Computed values

Compound, Space group, Method, Result
tetragonal Sc4Pb2O, I4/mmm, r2SCAN, formation energy from the elements -1.31 eV atom⁻¹
Tm10In3Bi3, P-62m, r2SCAN, elastic shear modulus 44 GPa; Young modulus 108 GPa